Computed values

compound, system, method, mean atomic charge of Mg from Bader analysis [e], mean atomic charge of Zr from Bader analysis [e], mean atomic charge of O from Bader analysis [e]
"magnesium-doped ZrO₂ in the polar Pca2_1 phase, Mg on 3.12% of cation sites with compensating V_O on 1.56% of O sites", "(001) film, -2% epitaxial strain, one Zr₃₁MgO₆₃ SQS supercell", r²SCAN+rVV10, 1.77, 2.68, -1.35